Calculated properties

InGaZnO₄ in P2/m, #10, complex of Al at the Ga position and Mg at the Zn position (AlGa–MgZn), row-ordered Ga/Zn, charge state 0 by r2SCAN (remark: such values missed their lab check) -> O 1s binding energy shift relative to defect-free bulk in the initial-state approximation (single atom 0.9 Å from the defect centre) -0.55 eV, O 1s binding energy shift relative to defect-free bulk in the initial-state approximation (single atom 2.4 Å from the defect centre) -0.24 eV, O 1s binding-energy shift from the defect-free crystal in the initial-state approximation (average of 2 atoms 2.5 Å from the defect center) -0.25 eV, O 1s binding energy shift relative to defect-free bulk in the initial-state approximation (single atom 2.6 Å from the defect centre) -0.24 eV, oxygen 1s initial-state core-level shift (CLS) in binding energy with respect to the pristine crystal, for the one atom with the lower value among 2 inequivalent types 2.7 Å from the center of the defect 0.01 eV, initial-state O 1s core-level binding energy shift relative to the pristine crystal for an atom 2.7 Å from the defect center (higher value of 2 inequivalent site types at that distance) 0.10 eV
amorphous In-Ga mixed oxide with a molar In-to-Ga ratio of 2:1, O atom (bonded to 2 In and 1 Ga; 1.58 Å from the defect) at interstitial H (charge +1; as a hydroxyl; nearest metals In at 2.4 Å, In at 2.6 Å, In at 2.7 Å, In at 2.7 Å and Ga at 2.9 Å) by r2SCAN (remark: not checked against measurements; a learned potential made the glass; without the cell's charged background, about 0.2 eV higher per unit of positive charge; with the core hole its sign may differ) -> initial-state oxygen 1s core-electron binding energy minus its mean value in the film without defects -0.14 eV, initial-state contribution to the O 1s binding energy shift, referenced to the same atom with no defect present 0.44 eV